{"formula": "bare CoSi2(111), ending in a Si-Co-Si trilayer", "case": "ordered monolayer of the amine C6H7N (R-NH2 → RNH2*, R = phenyl), 4.1 molecules per nm², 2 per cell", "xc": "r2SCAN+rVV10 on rev-vdW-DF2 geometries", "remark": "not checked against measurements; not every molecule is bonded to the surface", "per-molecule reaction energy ΔE_r (from the uncoated surface and gaseous reactant, ΔE_r < 0 favorable) [eV]": -1.00}
{"formula": "clean Ni(111)", "case": "ordered monolayer of the sulfonic acid C4H10O3S (R-SO3H → RSO3* + ½ H2, R = butyl), grafting density 3.21 molecules/nm², 1 per simulation cell", "xc": "r2SCAN+rVV10 on rev-vdW-DF2 geometries", "remark": "not checked against measurements", "per-molecule reaction energy ΔE_r (from the uncoated surface and gaseous reactant, ΔE_r < 0 favorable) [eV]": -1.78, "φ (uncoated substrate) [eV]": 5.01}